First-principles data

amorphous oxide of In and Zn in the atomic ratio 1:3, O atom (bonded to 1 In and 3 Zn; to 1 In and 4 Zn without the defect; 3.90 Å from the defect) at interstitial H (charge -1; as H on metal; nearest metals Zn at 1.6 Å, Zn at 1.9 Å, In at 2.7 Å, Zn at 2.9 Å and Zn at 2.9 Å) by r²SCAN (remark: not checked against measurements; a learned potential made the glass; usually not the lowest form at this charge; includes a lasting rearrangement of the glass; without the cell's charged background, about 0.2 eV higher per unit of positive charge; with the core hole its sign may differ) → initial-state contribution to the O 1s binding energy shift from the average over O atoms in the defect-free film -0.25 eV, initial-state ΔBE(O 1s) vs. the same atom without the defect -0.19 eV
amorphous Si2N2O with 1.7 NH2, 3.4 OH and 3.4 NH per nm², band of the bend of NH bonded to two Si (mixed with the antisymmetric Si-N stretch of NH bonded to two Si; 4 modes per cell), 1.2 nm² cell by rev-vdW-DF2 (remark: not checked against measurements; one small patch, and a learned potential made the glass) → integrated IR absorption intensity per cell, polarised along the surface normal 51 km/mol
dissociative electron attachment to gas-phase IrHCl₃ yielding Cl⁻ and IrHCl₂ by PBE0-D3(BJ)//ωB97X-D3(BJ) (remark: not checked against measurements) → 0 K thermochemical threshold energy -1.06 eV
an isolated pair of neutral Be and Xe atoms, lowest electronic state found, spin-unrestricted by scalar-relativistic r2SCAN → ⟨S²⟩ at 0.9 Å 2.01, ⟨S²⟩ at 1 Å 2.01, ⟨S²⟩ at 1.1 Å 2.01, ⟨S²⟩ at 1.2 Å 0.00, ⟨S²⟩ at 1.3 Å 0.00, ⟨S²⟩ at 1.4 Å 0.00
Al₃Sc [Pm-3m], Cu-for-Sc substitution (Cu_Sc), rich limits set by the pure elements or spontaneous vacancies, ignoring other compounds by RPBE on r2SCAN geometries (remark: not checked against measurements) → E_sol(Cu), Al-rich, μ_Cu = E_bulk(Cu) 0.59 eV, E_sol(Cu), Sc-rich, μ_Cu = E_bulk(Cu) 2.33 eV
a-SiO₂ (4.1 OH/nm²), HfCl4 adsorbed on a full inhibitor layer of bis(dimethylamino)dimethylsilane (bound by SiMe2(NMe2)2 + H* → SiC4H12N* + C2H7N; 2.1 per nm²), 1.45 nm² cell by ωB97M-V//r2SCAN+rVV10 (remark: not checked against measurements; one patch of a glass that a learned potential made; the slab has a lower form) → adsorption energy for molecular (undissociated) adsorption, negative if favorable -1.35 eV
dipolar dissociation (DD) channel e⁻ + CF₃CHO → H⁻ + [CF₃CO]⁺ + e⁻ (gas phase), parent molecule: trifluoroacetaldehyde by PBE0-D3(BJ)//ωB97X-D3(BJ) (remark: not checked against measurements) → 0 K thermochemical threshold energy 11.92 eV
otherwise H-covered 4H-SiC(000-1) with bilayer steps, reaction H(g) + SiH3* → SiH2* + H2(g) (abstraction by a radical) at a surface Si atom at a step's edge, a neighbouring Si bears H, 2.62 nm² cell by ωB97M-V//r2SCAN+rVV10 (remark: r2SCAN+rVV10 missed its lab check on barriers; no saddle was found) → overall kinetic barrier for reaction and desorption (largest cumulative climb between any state and a later one) 0.04 eV
Sb(C₃H₂O₄)(OH)₂(H₂O)⁻ (aq), seesaw, singlet, ligand bound by 1 carboxyl O; ligand, in any protonation state: malonate by ωB97M-V/SMD//B3LYP-D4 with no outer waters → ligand carboxyl O–Sb Wiberg bond order 0.50, minimum Sb–OH Wiberg bond order 0.68, max Wiberg BO for Sb–hydroxo bonds 0.72, Sb–O(water) Wiberg bond order 0.15
CCHCHCC* → CHCC* + CHC* on Mo(110) by harmonic transition-state theory on r2SCAN+rVV10//rev-vdW-DF2 (remark: the same calculation in rev-vdW-DF2 missed its lab check on barriers) → base-10 logarithm of the forward reaction rate constant in s⁻¹ at 200 °C 3.1, base-10 logarithm of the forward reaction rate constant in s⁻¹ at 300 °C 4.9, base-10 logarithm of the forward reaction rate constant in s⁻¹ at 400 °C 6.1, log10 of the site-normalized backward rate constant in s⁻¹ at unit coverages, 300 °C 0.1
t-phase ZrO₂ (P42/nmc) with 3.12% Sr (cation-site basis) and 1.56% compensating O vacancies (O-site basis), stress-free, one quasi-random Zr31SrO63 cell by r2SCAN+rVV10 → average effective coordination number of Sr 6.8, average bond length of Sr 2.438 Å, average effective coordination number of Zr 6.6, average bond length of Zr 2.152 Å, average effective coordination number of O 3.3, average bond length of O 2.155 Å
a-HfO₂ (6.7 OH/nm²), tetrakis(tert-butoxo)hafnium adsorbed on a full inhibitor layer of aniline (bound by aniline + OH* → C6H6N* + H2O; 4.2 per nm²), less one molecule per cell,, 1.19 nm² cell, gas at 10 Pa by transition-state theory on HSE06-D3(BJ)//r2SCAN+rVV10 (remark: not checked against measurements; crowded by its periodic images; one patch of a glass that a learned potential made; with estimated vibrations) → log10 θ_mol,eq (fractional, non-reactive) at 250 °C -6.3
polar o-phase of Hf₀.₅Zr₀.₅O₂ (Pca2_1) with Ge substituting 3.12% of the cations and 1.56% of the O sites left vacant without charge compensation, stress-free, one quasi-random Zr16Hf15GeO63 cell by PBEsol (remark: not checked against measurements) → a-axis length 5.250 Å, unit-cell parameter b 5.028 Å, c-axis lattice constant 5.068 Å
wurtzite GaN, Au-for-Ga substitution (Au_Ga), net spin 1 μB at charge -1 and 0 μB at charge -2 by r²SCAN (remark: such energies were too low in their lab check) → vertical transition energy for radiative electron capture, initial charge state -1 0.13 eV, vertical photoionisation energy for electron release from charge state -2 0.98 eV, vertical luminescence energy for valence-band hole capture, initial defect charge -2 1.38 eV, vertical photoionization energy for hole emission from charge state -1 2.24 eV
an isolated pair of neutral P and Cd atoms, lowest electronic state found, relative to the separate atoms by scalar-relativistic CCSD(T) (remark: not checked against measurements) → interaction energy at a separation of 1.3 Å 30.67 eV, interaction energy at a separation of 1.4 Å 20.53 eV, interaction energy at a separation of 1.5 Å 13.75 eV, interaction energy at a separation of 1.6 Å 9.094 eV, interaction energy at a separation of 2 Å 1.433 eV, interaction energy at a separation of 2.2 Å 0.596 eV
P21/c Hf₀.₅Zr₀.₅O₂ with 6.25% of the cations replaced by Pb, charge-balanced by O vacancies at 3.12% site concentration, stress-free, one quasi-random Hf15Zr15Pb2O62 cell by r2SCAN+rVV10 → average effective coordination number of O 3.3, average bond length of O 2.133 Å
gas-phase reaction CH3NCO → CH3N + CO by optB88-vdW//PBE0-D3(BJ) (remark: not checked against measurements) → ΔH_rxn at 298 K 339.5 kJ mol⁻¹
amorphous oxide of In and Zn in the atomic ratio 2:1, O atom (bonded to 1 In and 3 Zn at 1.93 to 2.45 Å), defect-free, quenched sample 1 by HSE06 on r2SCAN geometries (remark: such values missed their lab check; a learned potential made the glass) → electric quadrupole coupling constant C_Q of the O-17 nucleus -1.60 MHz
loss of one H atom from adsorbed CH₃N(CH₂)CH₂C(CH₂)O to the Cu(111) surface, leaving CH₂N(CH₂)CH₂C(CH₂)O* and H* by harmonic transition-state theory on rev-vdW-DF2 (remark: this method missed its lab check on barriers) → base-10 logarithm of the forward reaction rate constant in s⁻¹ at 200 °C 5.5, base-10 logarithm of the forward reaction rate constant in s⁻¹ at 300 °C 6.9, base-10 logarithm of the forward reaction rate constant in s⁻¹ at 400 °C 8.0, log10 of the site-normalized backward rate constant in s⁻¹ at unit coverages, 300 °C 11.2
cyclo-C(CH₂CH₃)CH₂CH₂CH₂CH adsorption structure on Rh(211) by detailed balance with unit sticking on optB88-vdW//rev-vdW-DF2 (remark: the same calculation in rev-vdW-DF2 missed its lab check on binding energies) → log10 of the desorption rate constant in s⁻¹ at 200 °C -3.9, log10 of the desorption rate constant in s⁻¹ at 300 °C -0.1, log10 of the desorption rate constant in s⁻¹ at 400 °C 2.5
O vacancy with added H near the interface of SiO2 on the polar faces of 4H-SiC, 0.9 Å into the amorphous SiO2 from interface 1, the Si face, (0001), of 4H-SiC against SiO2 by HSE06 (remark: one site in one model; the passivant doesn't stay bonded at the defect) → spin-only total magnetic moment of the supercell, charge state +3 0.00 μ_B, nearest-neighbor distance of the H atom, to O, charge state +3 1.006 Å, IAO charge of the H atom, charge state +3 0.41 e
HF adsorbate on a substrate-free MoS₂ monolayer, coverage 0.72 per nm², intact by r2SCAN+rVV10 → shortest hydrogen bond donated by the adsorbate's F-H group, H···S distance 2.31 Å, largest adsorption-induced change in F-H bond length 0.008 Å
polar orthorhombic Hf₀.₅Zr₀.₅O₂ (space group 29) with a cation-site Ti fraction of 6.25%, (111) film at +1% biaxial strain, one quasi-random Hf15Zr15Ti2O64 cell, uniform polarization reversal through the tetragonal structure by r²SCAN (remark: the same calculation in r2SCAN+rVV10 missed its lab check; real films switch at far lower fields) → Ec,int from the path's maximum slope, forward direction 8.9 MV/cm, intrinsic coercive field for backward switching, from the steepest slope of the energy path 15.2 MV/cm
gaseous SnH2(OH)2, name: dihydridodihydroxotin by ωB97M-V//ωB97X-D3(BJ) → Sn 5p character of the excess-electron orbital in the relaxed anion 44 %, Sn 5s character of the excess-electron orbital in the relaxed anion 18 %, H 1s character of the excess-electron orbital in the relaxed anion 17 %, O 2p character of the excess-electron orbital in the relaxed anion 16 %, contribution from outside the free atoms' occupied shells to the extra electron's orbital in the optimised anion 5 %, rms radius of the added electron's orbital at the anion equilibrium geometry 2.1 Å
hydroxylated α-Al2O3(0001), with 15.3 bridging OH per nm², C atom (bonded to H and 2 C; one of 5 alike) of intact adsorbed MgCp2, coverage 0.73 per nm² by r2SCAN+rVV10 (remark: partly dissociated, with a bond stretched by over 18%) → r(C-H) 1.08 Å, minimum C–C bond length 1.39 Å, longest C–C bond 1.43 Å, z coordinate relative to the highest non-hydrogen atom of the slab without adsorbate 2.8 Å
Si3Ge (P-4m2) with P on 0.694% of the Si sites (2.5×10²⁰ cm⁻³), ordered alloy, periodic array of neutral dopants, site beside 4 Si, at the undoped r2SCAN lattice, site symmetry -42m, no spin-orbit coupling by r²SCAN (remark: not checked against measurements; another form is close in energy, and other methods may prefer it) → Ω_cell × rms electron–dopant matrix element Mkk′ for k and k′ 0.38 Å⁻¹ apart at 0.18 eV from the band edge 14 eV Å³
interstitial H near the interface of amorphous HfO2 on amorphous In3GaZn2O8, 0.6 Å into the amorphous HfO2 from interface 1, bonded to 1 O at charge +1, bonded to 2 Hf + 1 Zn at charge -1 by HISS (remark: one site in one model; one charge is only metastable; the same calculation in HSE06 missed its lab check) → (+1/0) charge transition level above the a-In₃GaZn₂O₈ VBM 5.48 eV, (+1/-1) charge transition level above the a-In₃GaZn₂O₈ VBM 3.69 eV
loss of NH₂ from RhCl₂(NH₂) to give RhCl₂ in the gas phase by B2GP-PLYP-D3(BJ)//ωB97X-D3(BJ) (remark: not checked against measurements; a ground state's spin is unsure) → ΔE_diss(0 K) 2.47 eV
amorphous indium gallium zinc oxide (In:Ga:Zn = 1:1:2 in atomic ratio) with interstitial fluorine, at a site where it rests at charge -1 as a fluoride ion, with F bonded to Zn at 2.01 Å, In at 2.16 Å, Fermi level at the conduction band minimum, against ½F2 by r²SCAN (remark: a learned potential made the glass; not checked against measurements; one site in one model) → charged-state formation energy (q = -1) -3.50 eV
low-density amorphous structure of InGaZnO₄ at 4.75 grams per cubic centimetre, O atom (bonded to 3 In and 1 Zn; 3.35 Å from the defect) at interstitial H (charge -1; as a hydroxyl; nearest metals In at 2.7 Å, In at 2.8 Å, In at 2.8 Å, Ga at 2.8 Å and Ga at 2.9 Å) by r²SCAN (remark: not checked against measurements; a learned potential made the glass; it may ionize in a larger cell; metals trap two of the electrons, and in HSE06 such forms are almost never as stable as charge +1; includes a lasting rearrangement of the glass; without the cell's charged background, about 0.2 eV higher per unit of positive charge; with the core hole its sign may differ) → initial-state contribution to the O 1s binding energy shift from the average over O atoms in the defect-free film 0.81 eV, initial-state ΔBE(O 1s) vs. the same atom without the defect 0.24 eV
a shorted capacitor of polar (Pca21) Hf0.5Zr0.5O2 (001) between Si-ended CoSi2(001) electrodes, 12 cation planes thick, ordered alloy, fluorite-type CoSi2 strained to fit the film, abrupt single-domain model, polarization counted from cubic fluorite by PBEsol on r2SCAN+rVV10 geometries (remark: the same calculation in r2SCAN+rVV10 missed its lab check; the electrode is strained by up to 5.1%; includes any change in the interface's bonding) → n-type Schottky barrier for P away from the electrode relative to P toward it 0.01 eV
amorphous In-Ga-Zn oxide (In:Ga:Zn = 1:1:4), O atom (bonded to 1 In, 1 Ga and 1 Zn at 1.82 to 2.14 Å), defect-free, quenched sample 1 by HSE06 on r2SCAN geometries (remark: such values missed their lab check; a learned potential made the glass) → electric quadrupole coupling constant C_Q of the O-17 nucleus -3.64 MHz